First-principles data

compound; symmetry; system; theory; result
Cs₂SnBiAs; Ima2, No. 46; -; HSE06; calculated energy gap 1.11 eV
(HF)3(NF3); P21; -; r2SCAN+D4; "crystallographic density Dx 1.96 g/cm³; energy above the lowest-energy combination of other phases 6 meV atom⁻¹"
CsAsO2; Ama2; gap: G0W0; the Bethe-Salpeter equation (on r2SCAN's bands, from G0W0's gap); calculated energy of the lowest optically active exciton (with Eg from G0W0) 4.45 eV
WGe₂; I4/mmm, No. 139; -; r2SCAN; V/N 15.1 Å^3/atom
TlTe₂; P3̄m1, No. 164; wavelength: 532, thickness: 10; PBEsol, from the optical spectrum; intraband plasma frequency 7.68 eV
Mg3Pt3Ge2Sb; I-4m2; -; r2SCAN; heat of formation -0.66 eV per atom
RhNbO₄; I4̄m2, No. 119; -; vdW-DF-cx; heat of formation -1.79 eV per atom
ScTcAl₂; Fm3̄m, No. 225; -; r2SCAN; "crystallographic density Dx 5.17 g/cm³; energy above the lowest-energy combination of other phases 147 meV atom⁻¹; crystal binding energy relative to isolated atoms 4.78 eV per atom; D(EF) 0.66 per eV per atom"